Bi3SbAs2 (Cm), spin-unpolarized
functional: DFT (r2SCAN)
ρ: 8.19 g/cm³
cohesive energy: 2.53 eV atom⁻¹
total density of states (TDOS) at EF: 0.017 per eV per atom

Bi2ZnTiO6 (Pc)
functional: DFT (r2SCAN)
ρ: 7.58 g/cm³
E_hull (compound itself excluded from the hull): 30 meV/atom
cohesive energy: 4.74 eV atom⁻¹